Mn2SSe2, 2D form by r2SCAN+rVV10+SOC => D(E) averaged from about 0.2 eV below to about 0.2 eV above E_F 0.279 states/eV per atom, maximum local spin moment 3.994 Bohr magnetons, largest single-atom μ_orb (magnitude) 0.014 Bohr magnetons
Ti2PSe2, 2D form, bilayer, parallel stacking, Se over P by TM => D(E) averaged from about 0.2 eV below to about 0.2 eV above E_F 0.399 states/eV per atom
TaNbCSe2, 2D form by v2-sregTM (remark: doubtful) => D(E) averaged from about 0.2 eV below to about 0.2 eV above E_F 0.234 states/eV per atom
PbSnSe2, sheet, two layers, parallel, Pb over Sn by HISS => D(E) averaged from about 0.2 eV below to about 0.2 eV above E_F 0.242 states/eV per atom
NbSeTe, sheet, two layers, parallel, Se over Nb by r2SCAN+rVV10 => D(E) averaged from about 0.2 eV below to about 0.2 eV above E_F 0.984 states/eV per atom
Ni3GaTe2, 2D form, bilayer, 180° twist, Te on top of Ga by HISS => D(E) averaged from about 0.2 eV below to about 0.2 eV above E_F 0.380 states/eV per atom
Ni2SnTe2, 2D form, bilayer, 180° twist, Te on top of Ni by r2SCAN+rVV10 => D(E) averaged from about 0.2 eV below to about 0.2 eV above E_F 0.536 states/eV per atom
nickel(II) telluride (NiTe), 2D form, bilayer, 180° twist, Te above subsurface Te by vdW-DF2 => D(E) averaged from about 0.2 eV below to about 0.2 eV above E_F 0.989 states/eV per atom, adhesion energy between the two layers 0.433 J m-2
Ni3GeTe2, 2D form, bilayer, parallel stacking, Te over Ge by r2SCAN+D3(BJ) => D(E) averaged from about 0.2 eV below to about 0.2 eV above E_F 0.530 states/eV per atom, adhesion energy between the two layers 0.544 J m-2
cobalt(II) selenide (CoSe), 2D form, bilayer, 0° twist, Se at the hollow site by rVV10 => D(E) averaged from about 0.2 eV below to about 0.2 eV above E_F 1.048 states/eV per atom, adhesion energy between the two layers 0.415 J m-2
tantalum diselenide (TaSe2), 2D form, double layer, interlayer rotation 180°, Se–Se eclipsed across the interface by HSE06+D3(BJ) => D(E) averaged from about 0.2 eV below to about 0.2 eV above E_F 0.469 states/eV per atom
SnAsSe3, 2D form, double layer, interlayer rotation 180°, Se–Se eclipsed across the interface by rev-vdW-DF2 => D(E) averaged from about 0.2 eV below to about 0.2 eV above E_F 0.531 states/eV per atom, adhesion energy between the two layers 0.233 J m-2
Ni2AsSe2, 2D form, double layer, interlayer rotation 180°, Se–Se eclipsed across the interface by vdW-DF => D(E) averaged from about 0.2 eV below to about 0.2 eV above E_F 0.538 states/eV per atom
MnSeTe, 2D form, parallel-stacked bilayer, Se on top of Se by HSE03 => D(E) averaged from about 0.2 eV below to about 0.2 eV above E_F 0.344 states/eV per atom, electron spin polarization in an energy window around E_F 74.75 %, maximum local spin moment 3.891 Bohr magnetons
tantalum disulfide (TaS2), 2D form, parallel-stacked bilayer, S on top of S by rev-vdW-DF2 => D(E) averaged from about 0.2 eV below to about 0.2 eV above E_F 0.799 states/eV per atom, adhesion energy between the two layers 0.251 J m-2
In2O, sheet, two layers, turned 180°, In over In by r2SCAN+D4 => D(E) averaged from about 0.2 eV below to about 0.2 eV above E_F 0.114 states/eV per atom